{"formula": "CH2C(O)CO* on Cu(111)", "xc": "rev-vdW-DF2", "remark": "this method missed its lab check", "ΔE_f (vs. CH4(g), H2O(g), H2(g)) [eV]": 5.35}
{"formula": "C* on Si-precovered, Ni/Si-terminated NiSi(111) (7.8 Si*/nm²)", "case": "periodic surface cell of 1.16 square nanometres", "xc": "optB88-vdW//rev-vdW-DF2", "remark": "the same calculation in rev-vdW-DF2 missed its lab check on clean surfaces; the surface itself rearranges", "formation energy with CH4(g) and H2(g) as reference states [eV]": 1.48, "ΔE_ads relative to the clean surface (positive = weaker adsorption) [eV]": -0.48}
{"formula": "an interstitial O2 molecule in amorphous In-Ga-Zn oxide (In:Ga:Zn = 1:3:6)", "case": "at a site beside a void where it rests at charge 0 as a triplet O2 molecule, with O bonded to no metal, and O bonded to no metal, Fermi level at the conduction band minimum, against O2 gas", "xc": "DD-PBE0", "remark": "a learned potential made the glass; not checked against measurements, and a related check on crystals missed; without dispersion; one site in one model", "energy of formation for charge state 0 [eV]": 0.37, "energy of formation for charge state -1 [eV]": -0.38, "energy of formation for charge state -2 [eV]": -1.53}
{"formula": "SiH2N(CH3)2 adsorbed on Si/Ti-terminated C54-TiSi2(131) (axes a < b < c)", "xc": "rev-vdW-DF2", "remark": "this method missed its lab check", "ΔE_form (ref. CH4(g), NH3(g), SiH4(g), H2(g)) [eV]": -0.64}
{"formula": "SiHCl(ads) on NbSi2(10-12) with Si termination", "xc": "r2SCAN+rVV10//rev-vdW-DF2", "remark": "the same calculation in rev-vdW-DF2 missed its lab check", "ΔE_f (vs. SiH4(g), HCl(g), H2(g)) [eV]": -1.72}
{"formula": "N on O's site in amorphous In-Ga-Zn oxide (In:Ga:Zn = 1:4:1)", "case": "at an O site originally bonded to Ga at 1.91 Å, Zn at 1.92 Å, In at 2.44 Å, Fermi level at the conduction band minimum, against ½N2 and ½O2", "xc": "HSE06 (relaxed in HSE06)", "remark": "a learned potential made the glass; not checked against measurements, and a related check on crystals missed; one site in one model", "energy of formation for charge state +1 [eV]": 5.39, "energy of formation for charge state 0 [eV]": 4.36, "energy of formation for charge state -1 [eV]": 3.24}
{"formula": "PH(ads) on NiSi2(111) with Si termination", "xc": "optB88-vdW//rev-vdW-DF2", "remark": "the same calculation in rev-vdW-DF2 missed its lab check", "formation energy with PH3(g) and H2(g) as reference states [eV]": -0.60}
{"formula": "chlorine interstitial (Cl_i) in amorphous In-Zn oxide with In:Zn = 1:1", "case": "at a site where it rests at charge -1 as a chloride ion, with Cl bonded to In at 2.59 Å, Zn at 2.73 Å, Zn at 2.74 Å, In at 2.85 Å, Fermi level at the conduction band minimum, against ½Cl2", "xc": "r2SCAN meta-GGA", "remark": "a learned potential made the glass; not checked against measurements; one site in one model", "energy of formation for charge state -1 [eV]": -0.66}
{"formula": "fluorine substituting for oxygen in amorphous InGaZnO4 with a low density of 5.24 g/cm³", "case": "Fermi energy at the conduction band edge, ½F2 and ½O2 reference states, O site formerly bound to Ga (1.91 Å), Zn (1.95 Å), In (2.17 Å)", "xc": "HSE06 (relaxed in HSE06)", "remark": "a learned potential made the glass; not checked against measurements; one site in one model", "energy of formation for charge state +1 [eV]": -0.42, "energy of formation for charge state -1 [eV]": -0.31}
{"formula": "CH2CHCHC* on Mo(110)", "xc": "rev-vdW-DF2", "remark": "this method missed its lab check", "formation energy with CH4(g) and H2(g) as reference states [eV]": 2.52}
{"formula": "Mo(OH) surface species on an MoSi2(112) slab (tetragonal, Si-terminated)", "xc": "RPBE//rev-vdW-DF2", "remark": "the same calculation in rev-vdW-DF2 missed its lab check", "energy of formation from Mo(s), H2O(g) and H2(g) [eV]": -0.79}
{"formula": "substitutional N at the O site in a-InGaZnO with In:Ga:Zn = 2:3:1", "case": "O site originally coordinated by Ga (1.83 Å) and two In (2.01, 2.33 Å), E_F at the CBM, referenced to ½N2 and ½O2", "xc": "r2SCAN meta-GGA", "remark": "a learned potential made the glass; not checked against measurements, and a related check on crystals missed; a single hole may be bound too weakly; one site in one model", "energy of formation for charge state 0 [eV]": 4.41}